Simulation summary

* the aqueous conversion of [Ru(C2H3O3)(H2O)4]²⁺ (octahedral, doublet, ligand bound by 1 alcohol OH and 1 carboxyl O, protonated at coordinated alcohol O) to [Ru(C2H3O3)(H2O)5]²⁺ (octahedral, doublet, ligand bound by 1 alcohol O, protonated at carboxyl O), balanced by liquid water; ligand, in any protonation state: glycolate: ωB97M-V/SMD//B3LYP-D4 with no outer waters (remark: not checked against measurements) standard Gibbs energy change (ΔG°, 25 °C) 17.0 kJ mol⁻¹
* aqueous conversion of [CdCl2(H2O)4] (octahedral, singlet) to [CdCl2(H2O)2] (tetrahedral, singlet), H₂O(l) used to balance the equation: r2SCAN-D4/SMD//B3LYP-D4 with no outer waters (remark: not checked against measurements) standard Gibbs energy change (ΔG°, 25 °C) -2.9 kJ mol⁻¹
* aqueous conversion of [Zn(NH3)(H2O)5]²⁺ (octahedral, singlet) to [Zn(NH3)(H2O)3]²⁺ (tetrahedral, singlet), H₂O(l) used to balance the equation: r2SCAN-D4/SMD//B3LYP-D4 with no outer waters (remark: not checked against measurements) standard Gibbs energy change (ΔG°, 25 °C) 26.3 kJ mol⁻¹
* the aqueous conversion of [TiO(C2H3O2)2(H2O)2] (distorted pentagonal bipyramidal, singlet, ligand bound by 4 carboxyl O) to [Ti(C2H3O2)2(OH)2] (octahedral, singlet, ligand bound by 4 carboxyl O), balanced by liquid water; ligand, in any protonation state: acetate: r2SCAN-D4/SMD//B3LYP-D4 with no outer waters (remark: not checked against measurements) standard Gibbs energy change (ΔG°, 25 °C) 0.5 kJ mol⁻¹
* aqueous conversion of [HfCl3(H2O)5]⁺ (dodecahedral, singlet) to [HfCl3(H2O)4]⁺ (pentagonal bipyramidal, singlet), H₂O(l) used to balance the equation: ωB97M-V/SMD//B3LYP-D4 with 12 explicit outer waters and a learned potential's vibrations (remark: not checked against measurements; unsure by about 10 kJ/mol) standard Gibbs energy change (ΔG°, 25 °C) 8.0 kJ mol⁻¹
* aqueous conversion of [Cd(OH)(H2O)5]⁺ (octahedral, singlet) to [Cd(OH)(H2O)3]⁺ (tetrahedral, singlet), H₂O(l) used to balance the equation: ωB97M-V/SMD//B3LYP-D4 with no outer waters (remark: not checked against measurements) standard Gibbs energy change (ΔG°, 25 °C) 9.0 kJ mol⁻¹
* the aqueous conversion of [Ca(C5H7O2)(H2O)5]⁺ (pentagonal bipyramidal, singlet, ligand bound by 2 carbonyl O) to [Ca(C5H7O2)(H2O)4]⁺ (octahedral, singlet, ligand bound by 2 carbonyl O), balanced by liquid water; ligand, in any protonation state: acetylacetonate: LC-ωPBE-D3(BJ)/SMD//B3LYP-D4 with no outer waters (remark: not checked against measurements) standard Gibbs energy change (ΔG°, 25 °C) 1.8 kJ mol⁻¹
* [NbOF2(OH)(H2O)2](aq) (distorted Oh, singlet) → [NbOF2(OH)(H2O)](aq) (TBP, singlet), H₂O(l) used to balance the equation: r2SCAN-D4/SMD//B3LYP-D4 with no outer waters (remark: not checked against measurements) standard Gibbs energy change (ΔG°, 25 °C) 18.4 kJ mol⁻¹